## VHf4TaC6 [P1], Va(C)^{0} center (next to 4 Hf and 2 V), 36-atom supercell, elemental reference states
r²SCAN+SOC results
remark: doubtful: it includes the strain energy of another functional's geometry
E_f: 0.4 eV

## Hf3Cu6Ga5 [C2/m], Va(Cu)^{0} center (6-fold site), 28-atom supercell, elemental reference states
HSE results
remark: doubtful: it includes the strain energy of another functional's geometry
E_f: 0.8 eV

## In5AlSb6 [P-4m2], neutral Sb vacancy (site 3 of 3), 24-atom cell, from the pure elements
PET-OMAD-S (machine-learned potential) results
E_f: 2.2 eV

## TaNi [P4/mmm], Va(Ni)^{0} center, Ni-rich limit, 32-atom supercell
GGA-PBEsol results
E_f: 2.4 eV